Simulation summary

crystal; space group; functional; remark; enthalpy of mixing ΔH_mix from the P63/m end members Si3N4 and Ge3N4 [meV per atom]
Si2GeN4; #11; DFT-LDA; doubtful: it includes the strain energy of another functional's geometry; 3.458
Si3Ge3N8; Pm; PET-OMat-S (machine-learned potential); -; 13.84
Si5GeN8; #6; PBEsol+D3; doubtful: it includes the strain energy of another functional's geometry; 12.39
SiGe5N8; #6; PET-OMat-S (machine-learned potential); -; 10.07